In5Ag2 in C2/m, No. 12, (100) facet, 10.0 Å thick layer
functional: DFT (PBE)
remark: doubtful: the cells may differ in a second way, such as a distortion that only some of them made, so their differences needn't come from the stated change
density of states within about 0.2 eV of the Fermi level: 0.431 states/eV per atom

AlAgCo in P3m1, No. 156, (11-20) facet, 4.2 Å thick layer
functional: r2SCAN meta-GGA
density of states within about 0.2 eV of the Fermi level: 0.604 states/eV per atom
spin polarisation near the Fermi level: -19.74 %
largest spin moment on one atom: 1.978 μB

β1-NiZn in P4/mmm, (110) surface, 5.7 Å film
functional: RPBE
density of states within about 0.2 eV of the Fermi level: 0.422 states/eV per atom

Ag3Pd in Pnnm, No. 58, (100) facet, 10.0 Å thick layer
functional: DFT (PBE)
density of states within about 0.2 eV of the Fermi level: 0.349 states/eV per atom

WNbSi4 in C2/m, No. 12, (100) facet, 4.0 Å thick layer
functional: rSCAN
density of states within about 0.2 eV of the Fermi level: 0.804 states/eV per atom

Sn4Ir in Ccce, No. 68, (001) facet, 9.5 Å thick layer
functional: r2SCAN+SOC
remark: doubtful
density of states within about 0.2 eV of the Fermi level: 0.591 states/eV per atom

TaZrS2Se2 in Pm, No. 6, two-dimensional structure, thickness of 3 layers
functional: r2SCAN+D3(BJ)
remark: doubtful
density of states within about 0.2 eV of the Fermi level: 0.396 states/eV per atom

TaWN2 in Pmn21, (100) surface, 6.1 Å film
functional: WC
density of states within about 0.2 eV of the Fermi level: 0.335 states/eV per atom

fluorite-type CoSi2 in Fm-3m, (111) surface, 12.2 Å film
functional: DFT (PBE)
density of states within about 0.2 eV of the Fermi level: 0.512 states/eV per atom

CuS in Cmcm, No. 63, (001) facet, 13.2 Å thick layer
functional: DFT-LDA
density of states within about 0.2 eV of the Fermi level: 0.203 states/eV per atom

AuIn4 in C2/m, (100) surface, 6.1 Å film
functional: DFT (PBEsol)
density of states within about 0.2 eV of the Fermi level: 0.477 states/eV per atom

ZnPdMg4 in C2/m, No. 12
functional: DFT (PBE)
density of states within about 0.2 eV of the Fermi level: 0.281 states/eV per atom

Al4ZnCu in I422, No. 97, (100) facet, 6.1 Å thick layer
functional: PBE+D3(BJ)
density of states within about 0.2 eV of the Fermi level: 0.256 states/eV per atom

WTaS2Te2 in Cm, No. 8
functional: DFT-LDA
density of states within about 0.2 eV of the Fermi level: 0.667 states/eV per atom

ordered PdGe0.5Si0.5 in P21, No. 4
functional: DFT (PBEsol)
density of states within about 0.2 eV of the Fermi level: 0.301 states/eV per atom

ZrTi2N2O in I4mm
functional: DFT (PBE)
density of states within about 0.2 eV of the Fermi level: 0.521 states/eV per atom

CdO, (110)-cut slab, approx. thickness 14 Å, Cu instead of the outermost Cd
functional: PBE+D2
density of states within about 0.2 eV of the Fermi level: 0.320 states/eV per atom

TlSe in P63/mmc, No. 194, (10-10) facet, 4.5 Å thick layer
functional: DFT (PBE)
remark: doubtful
density of states within about 0.2 eV of the Fermi level: 0.573 states/eV per atom

Y2Al3As2 in C2/m, (001) surface, 7.0 Å film
functional: DFT-LDA
density of states within about 0.2 eV of the Fermi level: 0.346 states/eV per atom

Au, (111)-cut slab, thickness t ≈ 12 Å
functional: DFT-LDA
density of states within about 0.2 eV of the Fermi level: 0.305 states/eV per atom

Al2CoRu in P4/mmm, No. 123
functional: DFT (PBEsol)
density of states within about 0.2 eV of the Fermi level: 0.537 states/eV per atom
mean Fermi velocity: 4.067 10⁵ m/s

alpha-ZrSi, (010) facet, 5.7 Å thick layer
functional: PW91
density of states within about 0.2 eV of the Fermi level: 0.426 states/eV per atom

stumpflite (PtSb), (10-10) facet, 11.0 Å thick layer
functional: WC
density of states within about 0.2 eV of the Fermi level: 0.470 states/eV per atom

tetragonal FeTe in P4/nmm, No. 129
functional: PBE+D3(BJ)
density of states within about 0.2 eV of the Fermi level: 0.639 states/eV per atom
mean Fermi velocity: 3.269 10⁵ m/s
spin polarisation near the Fermi level: 19.79 %
largest spin moment on one atom: 2.039 μB
measured: ordered moment 2.3 μB (for Fe, approximate)

Cu2Zn in Cmcm, (001) surface, 5.5 Å film
functional: revPBE+D3(BJ)
remark: doubtful
density of states within about 0.2 eV of the Fermi level: 0.277 states/eV per atom

Co2AsI in P-6m2, No. 187, (11-20) facet, 9.0 Å thick layer
functional: DFT (PBE)
density of states within about 0.2 eV of the Fermi level: 1.018 states/eV per atom

ordered In0.5Ga0.5Se in P4/mmm, No. 123
functional: DFT (PBE)
density of states within about 0.2 eV of the Fermi level: 0.413 states/eV per atom
mean Fermi velocity: 7.698 10⁵ m/s

TiSb2 in I4/mcm, No. 140, (101) facet, 8.7 Å thick layer
functional: r2SCAN meta-GGA
density of states within about 0.2 eV of the Fermi level: 0.591 states/eV per atom

Ni2Co3 in C2/m, No. 12, (001) facet, 7.7 Å thick layer
functional: r2SCAN meta-GGA
density of states within about 0.2 eV of the Fermi level: 1.005 states/eV per atom
spin polarisation near the Fermi level: -73.11 %
largest spin moment on one atom: 1.979 μB

MnRh, (110) film, about 8 Å thick
functional: DFT (PBE)
density of states within about 0.2 eV of the Fermi level: 1.022 states/eV per atom
spin polarisation near the Fermi level: 36.20 %
largest spin moment on one atom: 3.614 μB

CuZrSiP in P4/nmm, No. 129
functional: DFT (PBEsol)
density of states within about 0.2 eV of the Fermi level: 0.153 states/eV per atom

SrZnAlSi2 in P3m1, (11-20) surface, 4.2 Å film
functional: PBE+D4
density of states within about 0.2 eV of the Fermi level: 1.016 states/eV per atom